Simulation summary

Al2Au (Fm-3m), Fe dissolved, rich limits from the elemental reference phases or the onset of spontaneous vacancy formation, neglecting secondary compound phases by optB86b-vdW on r2SCAN geometries (remark: the same calculation in r2SCAN missed its lab check; this route is in doubt) -> equilibrium activation energy for diffusion by the Al vacancy mechanism, relative to its most stable site (Au-rich limit) 1.86 eV, Al-rich equilibrium activation enthalpy of diffusion via V_Al, with its most stable site as the zero of energy 4.42 eV
RhAl (Pm-3m), dissolved Ta, rich limits set by the pure elements or spontaneous vacancies, ignoring other compounds by RPBE on r2SCAN geometries (remark: the same calculation in r2SCAN missed its lab check; may not be converged with the cell's size; this route is in doubt) -> equilibrium activation energy for diffusion by the Al vacancy mechanism, relative to its most stable site (Rh-rich limit) 2.93 eV, Al-rich equilibrium activation enthalpy of diffusion via V_Al, with its most stable site as the zero of energy 4.55 eV
Al3Nb (I4/mmm), Os dissolved, rich limits from the elemental reference phases or the onset of spontaneous vacancy formation, neglecting secondary compound phases by RPBE on r2SCAN geometries (remark: the same calculation in r2SCAN missed its lab check) -> equilibrium activation energy for diffusion by the Al vacancy mechanism, relative to its most stable site (Nb-rich limit) 2.65 eV, Al-rich equilibrium activation enthalpy of diffusion via V_Al, with its most stable site as the zero of energy 5.03 eV